Simulation summary

In3BN4 (Pm) | PET-OMat-S (machine-learned potential) | volume: 13.3 Å³ per atom
Ni (Fm-3m) | GGA-PBEsol | lattice constant a: 3.463 Å | density: 9.387 g/cm³ | mean distance to the nearest neighbour: 2.449 Å | shortest distance from Ni to another atom: 2.449 Å; vs experimental value: a = 3.516 Å (X-ray diffraction), density = 8.9 g/cm³ (fibre)
Janus SnSSe, -1.2% biaxial strain in the (0001) plane | PBEsol+D3(BJ) | volume: 22.2 Å³ per atom
AlBi2FeO6 (C2/m) | GGA-PBEsol | density of states within about 0.2 eV of the Fermi level: 0.288 states/eV per atom | spin polarisation near the Fermi level: -60.00 % | largest spin moment on one atom: 2.092 μB
Cs2Ga2Br3F3 (R3m) | WC | electron effective mass: 0.58 electron masses
bronze-phase TiO2, +0.75% biaxial strain in the (100) plane | GFN1-xTB (tight binding) (remark: doubtful) | electron effective mass: 2.48 electron masses; vs experimental value: unstrained TiO2 (anatase, I41/amd): electron mass = 1 m_e (approximate)
YScAlN3 (Pm) | MACE-MPA-0 (machine-learned potential) | bulk modulus: 156 GPa
NaLaPb2O6 (I-42m), on the lattice of NaLaSn2O6 | GGA-PBE | electron effective mass: 0.20 electron masses